Calculated properties

## diamond-cubic Ge, (As_Ge + V_Ge) complex, N↑ − N↓ equivalent to 1 μB at q = 0 and 0 μB at q = -1
HSE06 + one-dimensional multiphonon theory results
remark: the spin is unsure; depends on the cell's size; from an extrapolated curve; near or past the s-wave limit, so it only shows fast capture; such values missed their lab check badly, and real capture can be far faster
direct multiphonon capture cross-section at 300 K (hole capture at charge -1): 1.8e-13 cm²
direct multiphonon capture cross-section at 150 K (hole capture at charge -1): 1.1e-13 cm²
direct multiphonon capture cross-section at 450 K (hole capture at charge -1): 2e-13 cm²
direct multiphonon capture coefficient at 300 K (hole capture at charge -1): 3.5e-06 cm³/s
activation energy of the capture cross-section near 300 K (hole capture at charge -1): 0.01 eV

## reaction Ru(EtCp)2* + O* → Ru(EtCp)* + cyclo[C(CH2CH3)(O)CHCHCHCH]* on Ru(10-15) precovered with 5.9 O per nm², 1.69 nm² surface supercell
r2SCAN+rVV10//rev-vdW-DF2 results
remark: the same calculation in rev-vdW-DF2 missed its lab check on clean surfaces' barriers; the layer rearranges into a higher form than its reference, and a lower one may exist; an adsorbate's ring lies on the surface, and has nearly left its metal; an adsorbed state may be short-lived; the search may have missed a lower arrangement of the layer; only an estimate, as no saddle converged
activation barrier from the separately adsorbed reactants: 2.42 eV

## amorphous indium gallium zinc oxide with an atomic ratio of In:Ga:Zn = 1:1:4, metal with a share of the trapped electrons at interstitial H (charge -1; with two electrons trapped on metals)
HSE06 ΔSCF on r2SCAN geometries results
remark: not checked against measurements; a learned potential made the glass; some sites may ionize in a larger cell; some sites aren't minima in HSE06; some sites include a lasting rearrangement of the glass; most sites are probably less stable than at charge +1
scatter (1σ) of the core-level In 3d binding-energy shift (over 26 sites where that is In): 0.28 eV

## hydroxylated α-Al2O3(0001), with 15.3 bridging OH per nm², band of the bend of OH bonded to two Al (the 3rd highest in wavenumber of 3 such; 2 modes per cell) at the reacting site after the step O-H* + SiPh(OMe)3 → O-SiPh(OMe)2* + MeOH, 1.4 nm² cell
rev-vdW-DF2 results
remark: such values missed their lab check in r2SCAN+rVV10; the product may have lower forms
harmonic wavenumber (intensity-weighted mean): 843 cm-1

## HfO2 [Pca21], N on O's site, charge +1, at a 3-fold site of O, C1 symmetry, local vibrational mode: the only one
PBEsol at r2SCAN's lattice results
remark: its lab check passed, but had no case like this; may lie within the host's longitudinal optical band
harmonic wavenumber: 804 cm-1

## β-Ga2O3 (010) surface without adsorbates, C atom (in C2H5; bonded to 3 H and C) of reacted AlEt3 (split into C4H10Al (on Ga and O) and C2H5 (on Ga)), 0.73 nm⁻² coverage
HSE06 ΔSCF on r2SCAN+rVV10 geometries results
remark: its lab check passed, but had no case like this; the surface is metastable, as it has a lower form; other products may be lower
core-level C 1s binding energy (from the vacuum level of the adsorbate-free surface, calibrated to one measured line): 290.44 eV

## RhH(CO)4* dissociation into RhH(CO)3* and CO* on Rh(111) with 6.0 preadsorbed NH per nm², 1.01 nm² surface supercell
optB88-vdW//rev-vdW-DF2 results
remark: the same calculation in rev-vdW-DF2 missed its lab check on clean surfaces' barriers; no saddle, as the path falls straight to the products
energy of the proposed path's top relative to the gas-phase reactant: -2.83 eV

## amorphous indium gallium zinc oxide with an atomic ratio of In:Ga:Zn = 1:3:6, O atom (bonded to 1 Ga and 3 Zn; 3.27 Å from the defect) at an O vacancy (charge 0; the missing O was bonded to 1 Ga and 2 Zn; nearest metals Zn at 1.3 Å, Ga at 1.6 Å, Ga at 2.8 Å, Zn at 2.9 Å and Zn at 3.4 Å)
DFT-r2SCAN results
remark: such values missed their lab check; a learned potential made the glass
quadrupole coupling C_Q of ¹⁷O: 4.70 MHz
field-gradient asymmetry η: 0.42

## aqueous scission of the tin–oxygen bond in Sn(OH)-OSnOH (a molecular model for SnO) by HF in the presence of H3O⁺, with 3 extra waters treated explicitly, 1 mol L⁻¹ preassembled etchant, metal first coordinates the incoming group
ωB97M-V/SMD//B3LYP-D4 results
remark: this method missed its lab check; no saddle was found, so a constrained structure stands in for it; includes the metal's uptake of water; the metal may hold too few waters; forms with a further bridge, which can be much lower, were left out
electronic energy of the second transition state relative to the separated reactants (Sn-O breaks): -194.5 kJ/mol

## amorphous Ga-Zn-O with Ga:Zn = 1:5, O atom (bonded to 1 Ga and 2 Zn at 1.83 to 2.00 Å), sample 4, generated by quenching, no defect introduced
DFT-r2SCAN results
remark: such values missed their lab check; a learned potential made the glass
quadrupole coupling C_Q of ¹⁷O: 4.09 MHz
field-gradient asymmetry η: 0.49

## gaseous SbH(iPr)2, name: hydridodiisopropylantimony
PBE0-D3(BJ)//ωB97X-D3(BJ) results
remark: not checked against measurements
vertical ionization energy: 8.11 eV
adiabatic ionization energy: 7.65 eV

## otherwise H-covered Si(001)-2×1, with its top layer of Ge, reaction Ga(C2H5)2* → GaH(C2H5)* + C2H4(g) (β-hydride elimination; the group's β H atom goes to the Ga atom that bore the alkyl) at the two atoms of one dimer (Ge-Ga(C2H5)2 and Ge-H), 2.36 nm² cell
HSE06-D3(BJ)//r2SCAN+rVV10 with a ωB97M-V cluster correction results
remark: not checked against measurements
activation barrier: 1.50 eV
reverse barrier (from the adsorbed products): 0.64 eV
overall barrier (largest rise from any state to a later one, desorption included): 1.50 eV

## amorphous In-Ga oxide (In:Ga = 1:1), Ga atom (bonded to 5 O at 1.88 to 1.97 Å), defect-free, quenched sample 7
HSE06 on r2SCAN geometries results
remark: such values missed their lab check; a learned potential made the glass
quadrupole coupling C_Q of ⁷¹Ga: 13.2 MHz

## NiSi [Pnma], O_i, H2O and H2 partial pressures of 1 bar each, compound formation neglected
RPBE on rescaled r2SCAN geometries results
remark: not checked against measurements
log10 of the solubility in O atoms per host atom (100 °C): -36.7
log10 of the solubility in O atoms per host atom (400 °C): -21.3
log10 of the solubility in O atoms per host atom (800 °C): -14.0

## BiSbTe3 [P2/m], Hf_Sb, ordered alloy, at the chemical-potential limit that minimizes the defect formation energy, μ_Hf = -2.5 eV and μ_Sb = 0 eV referenced to the elements
r2SCAN+rVV10 with HSE06 band edges + a hydrogenic model with r2SCAN's band mass results
remark: an unsure finite-size correction; not checked against measurements
formation energy with Fermi level at valence band top (charge 0): 0.80 eV

## hydrogenated amorphous silicon carbide (SiC:H) with 42% H (modelled as Si40C44H60), one CH4 molecule, at one cell's bottleneck, in a ring of 9 Si and 9 C atoms, centred 1.29 Å from the nearest atom of the undisturbed glass, closest contact H to H 1.69 Å
r2SCAN on r2SCAN+rVV10 geometries results
remark: not checked against measurements; the glass is a bond-switching model
barrier to permeation (highest point of the easiest path through the glass, relative to the free gas): 2.97 eV
barrier to diffusion (highest point of the easiest path through the glass, relative to the lowest site): 2.52 eV

## unsupported 5-cation-layer (111) slab cleaved from ferroelectric o-Hf0.5Zr0.5O2 (Pca21), P_s along c, interleaved Hf and Zr atomic layers, double-sided HF adsorption, 4 per side per 45 Å² cell
one-shot HSE06 on r2SCAN+rVV10 orbitals and geometries results
remark: not checked against measurements; some molecules are loosely bound and turn easily; sensitive to the arrangement of H; the k-mesh can miss a band edge
ionisation energy (polarization's positive face): 6.68 eV
electron affinity (polarization's positive face): 1.72 eV

## gaseous CF3CF2CH3, name: 1,1,1,2,2-pentafluoropropane
binary-encounter-Bethe (BEB) theory on G0W0 levels//ωB97X-D3(BJ) results
remark: not checked against measurements
electron energy at the peak of the ionization cross section: 111 eV

## amorphous In-Zn-O with In:Zn = 1:3, In atom (with a share of the trapped electrons; neighbours O at 2.09, 2.14, 2.15 and 2.23 Å; nearest metal Zn at 2.81 Å; 1.99 Å from the defect) at an O vacancy with one H 2.1 Å away (charge -1; as H on metal; the missing O was bonded to 2 In and 2 Zn; the metals nearest to the vacant site are Zn at 1.7 Å, In at 2.0 Å, Zn at 2.3 Å, In at 2.6 Å and Zn at 2.6 Å)
LAK on r2SCAN geometries results
remark: such values missed their lab check, which had only other elements; a learned potential made the glass; it may ionize in a larger cell; metals trap two of the electrons, and in HSE06 such forms are almost never as stable as charge +1
quadrupole coupling C_Q of ¹¹⁵In: 177 MHz
field-gradient asymmetry η: 0.29

## Ru atom inserted into amorphous TiSi2O6, charge q = +3, E_F − E_VBM = E_g/2, mean of the per-cell minimum-energy sites
PBEsol on r2SCAN geometries results
remark: not checked against measurements; a learned potential made the glass
solution energy (against bulk Ru): 3.78 eV
solution energy (against a free Ru atom): -3.98 eV

## amorphous indium gallium zinc oxide with an atomic ratio of In:Ga:Zn = 2:3:1, O atom (bonded to 1 In and 2 Ga; 3.29 Å from the defect) at an O vacancy holding one H (charge -1; as H on metal; the missing O was bonded to 2 In and 2 Ga; nearest metals Ga at 1.8 Å, In at 2.4 Å, Ga at 2.5 Å, In at 3.1 Å and In at 3.3 Å)
HSE06 on r2SCAN geometries results
remark: such values missed their lab check; a learned potential made the glass; it may ionize in a larger cell; metals trap two of the electrons, and in HSE06 such forms are almost never as stable as charge +1
quadrupole coupling C_Q of ¹⁷O: 5.76 MHz

## Mo [Im-3m], randomly placed Pt atoms on Mo sites, 3.0 per 100 lattice sites, atoms at rest, averaged over directions
LDA + Kubo-Greenwood on PBEsol geometries results
residual resistivity: 19.3 μΩ cm
residual resistivity per defect concentration: 6.4 μΩ cm per % of sites

## product complex of the gas-phase ligand exchange Cu(acac)2 + BCl3 → Cu(acac)Cl + BCl2OC(CH3)(CHC(CH3)(O)), doublet; acac: acetylacetonate
ωB97X-D3(BJ) results
B-O distance (bond that the reaction forms): 1.47 Å
B-O Mayer bond order (bond that the reaction forms): 1.92

## hexagonal La2O3 [P-3m1], Al on La's site
DFT-HSE06 results
distance from the Al atom to its nearest neighbour, O (charge -1): 1.79 Å
displacement of the Al atom from the lattice site (charge -1): 0.85 Å

## reaction AlH3(N(CH3)3)* → AlH3* + N(CH3)3* on Al-terminated Al3Ta(110) precovered with 5.7 I per nm², 1.4 nm² surface supercell
harmonic transition-state theory on optB88-vdW//rev-vdW-DF2 results
remark: the same calculation in rev-vdW-DF2 missed its lab check on clean surfaces' barriers; the surface itself rearranges; the layer rearranges into a higher form than its reference, and a lower one may exist; only an estimate, as no saddle converged; may be too fast, as any rise to the separated fragments isn't counted
log10 of the reaction probability per collision from the gas (300 °C, if the layer doesn't block it): -0.7

## HfSiO4 [I4_1/amd], Fe_Hf, charge 0, spin 3, about C1 symmetry, nucleus: O with 1 Si at 1.63 Å, 1 Fe at 1.99 Å and 1 Hf at 2.23 Å, 1.99 Å from the atom with the most spin, mean of 2 alike
DD-PBE0 on HSE06 geometries results
remark: the ground state is unsure; the sign means little, as η is near 1
quadrupole coupling eQVzz/h of ¹⁷O: 3.32 MHz

## the transition state in the aqueous oxidation of the Ge-H bond of GeH2(SiH3)-H (a cluster model of SiGe) by H2O2 with F⁻, 3 further explicit waters, etchant at 1 mol/L, its parts already together, one-step oxidation; at this point: Ge-O forms, H-O forms, Ge-H breaks, O-O breaks and H transfer
B3LYP-D4/C-PCM results
Ge-H distance (bond to the leaving group): 1.670 Å
magnitude of the imaginary frequency: 832 cm-1
Ge-O distance (forming bond): 2.902 Å
angle between the forming bond and the bond to the leaving group: 11 degrees

## first saddle point along the reaction coordinate for V–O cleavage by HF2⁻ in water (V2O5 modeled as a VO(OH)2-OVO(OH)2 cluster), 3 further explicit waters, etchant at 1 mol/L, a path on which the metal first binds the new group; at this point: V-F forms and H transfer
B3LYP-D4/C-PCM results
magnitude of the imaginary frequency: 69 cm-1
V-F distance (forming bond): 2.602 Å

## MoC [P-6m2], dissolved Mn, rich limits set by the pure elements or spontaneous vacancies, ignoring other compounds
RPBE on r2SCAN geometries results
remark: not checked against measurements
equilibrium activation energy of diffusion as an interstitial, from its most stable site (Mo-rich): 6.16 eV
equilibrium activation energy of diffusion as an interstitial, from its most stable site (C-rich): 6.53 eV

## SiO2 α-quartz (0001) with 9.7 geminal Si–OH per nm², following replacement of 6.3 OH per nm² with F, one impact of a neutral 25 eV Ar atom, incident along the normal, aimed at a point 0.1 Å from the highest Si atom, on a line that passes 1.10 Å from F 0.1 Å above the top and 1.50 Å from O 0.4 Å below the top, slab at 0 K, at the moment of the greatest force on the projectile
r2SCAN+rVV10 on r2SCAN geometries results
remark: not checked against measurements; one trajectory, not a mean
potential energy (relative to the slab at rest and the projectile far away): 8.75 eV

## B20 CoSi(001) / 4 atomic planes of hcp Ru(0001) / B20 CoSi(001) junction, layers named in order from the bottom, domain matching 5:15:5 in surface cells, strain within 1.7%, close-packed rows offset in azimuth by 3° then 3° relative to the preceding layer
DFT-PBEsol results
remark: the same calculation in r2SCAN missed its lab check; an idealized interface
work of adhesion (between the lower CoSi and the Ru): 4.01 J/m²

## MgCl2 (10-14) surface, ligand transfer Cl* + Hacnac → acnac* + HCl (acnac = 4-iminopent-2-en-2-olate), which hands acnac to a top Mg atom (originally bonded to 5 Cl), surface unit cell of 1.56 nm²
transition-state theory on r2SCAN+rVV10 results
remark: this method missed its lab check on barriers; the products lie above the transition state
log10 of the rate constant of crossing the barrier in s⁻¹ (from the adsorbed state, 150 °C): -5.9
log10 of the rate constant of crossing the barrier in s⁻¹ (from the adsorbed state, 250 °C): -2.2
log10 of the rate constant of crossing the barrier in s⁻¹ (from the adsorbed state, 350 °C): 0.3